tetragonal Rh2BaGe2 (I4/mmm, tetragonal), (101)-oriented surface, 3.9 Å thick / HISS / calculated band gap 0.0 eV